DFT results

| Compound | Space group | System | Method | Remark | Result |
|---|---|---|---|---|---|
| rhombohedral Li2SbNbO6 | R-3, #148 | +1% uniaxial strain along [11-20] | PW91 | doubtful: it includes the strain energy of another functional's geometry | elastic strain energy -0.751 meV atom⁻¹ |
| trigonal YScAlN3 | P3m1, #156 | +2.4% uniaxial strain along [1-100], other dimensions held | PET-OMAD-S (machine-learned potential) | - | elastic strain energy 6.977 meV atom⁻¹; uniaxial stress (tension positive) 8.065 GPa |
| orthorhombic SnSi11 | C222, #21 | -0.8% biaxial strain in the (001) plane | SevenNet-0 (machine-learned potential) | - | elastic strain energy 0.794 meV atom⁻¹; average in-plane stress (σxx + σyy)/2 (tensile > 0) -0.983 GPa |
| monoclinic ScInN2 | C2/m, #12 | +0.8% biaxial strain in the (001) plane | PET-OMAD-S (machine-learned potential) | - | elastic strain energy 1.774 meV atom⁻¹; average in-plane stress (σxx + σyy)/2 (tensile > 0) 2.975 GPa |
| trigonal VMoC | P3m1, #156 | +1% biaxial strain in the (11-20) plane, other dimensions held | SevenNet-l3i5 (machine-learned potential) | - | elastic strain energy 3.468 meV atom⁻¹; average in-plane stress (σxx + σyy)/2 (tensile > 0) 4.593 GPa |
| monoclinic BaSrTi2O6 | Cm, #8 | +3% biaxial strain in the (001) plane, other dimensions held | rigid-ion Morse (force field) | doubtful | elastic strain energy 23.28 meV atom⁻¹; average in-plane stress (σxx + σyy)/2 (tensile > 0) 9.199 GPa |
| cubic Cu4OS | P-43m, #215 | +1% uniaxial strain along [111] | PBE+D3(BJ) | - | elastic strain energy -0.016 meV atom⁻¹; uniaxial stress (tension positive) -0.064 GPa |
| orthorhombic Sc5InN6 | Cmmm, #65 | +4.5% shear strain between [100] and [001] | SevenNet-0 (machine-learned potential) | - | elastic strain energy 8.482 meV atom⁻¹; τ_shear 5.166 GPa |
| NaLiB2O4 | I-4 | -1.2% uniaxial strain along [110] | PET-OMat-S (machine-learned potential) | - | elastic strain energy 0.696 meV atom⁻¹; uniaxial stress (tension positive) -2.246 GPa |
| rock-salt LiCl | - | -1% biaxial strain in the (001) plane | DFT-r2SCAN | - | elastic strain energy 0.727 meV atom⁻¹; average in-plane stress (σxx + σyy)/2 (tensile > 0) -0.716 GPa |
| trigonal LiAlS2 | P3m1, #156 | -3% biaxial strain in the (0001) plane | PET-OMat-S (machine-learned potential) | - | elastic strain energy 13.74 meV atom⁻¹; average in-plane stress (σxx + σyy)/2 (tensile > 0) -3.728 GPa |
| cubic Cs2PdI6 | Fm-3m, #225 | +1% uniaxial strain along [110] | DFT-PBEsol | - | elastic strain energy 0.065 meV atom⁻¹; uniaxial stress (tension positive) 0.090 GPa |
| 4H-ZnS | - | +1.5% shear strain between [11-20] and [1-100] | Stillinger-Weber (force field) | - | elastic strain energy 0.309 meV atom⁻¹; τ_shear 0.315 GPa |
| monoclinic ZrPtS4 | C2/m, #12 | -1.5% biaxial strain in the (100) plane | PBE+D3(BJ) | - | elastic strain energy 4.159 meV atom⁻¹; average in-plane stress (σxx + σyy)/2 (tensile > 0) -2.181 GPa |
| tetragonal Ba2ZrTiO6 | P4/mmm, #123 | +2% uniaxial strain along [110], other dimensions held | DFT-PBE | - | elastic strain energy 4.524 meV atom⁻¹; uniaxial stress (tension positive) 5.339 GPa |
| CuAu-I ordered InGaAs2 | P-4m2 | +3% uniaxial strain along [110], other dimensions held | HSE03 | doubtful: it includes the strain energy of another functional's geometry | elastic strain energy 1.615 meV atom⁻¹ |